Calculated properties

r²SCAN gives Zr4NbN4 [I4/m] an interband part of Im ε(ω) at a photon energy of 0.5 eV of 46, an interband part of Im ε(ω) at a photon energy of 0.75 eV of 56, an interband part of Im ε(ω) at a photon energy of 1 eV of 53, an interband part of Im ε(ω) at a photon energy of 1.25 eV of 34, an interband part of Im ε(ω) at a photon energy of 1.5 eV of 29 and an interband part of Im ε(ω) at a photon energy of 2 eV of 22.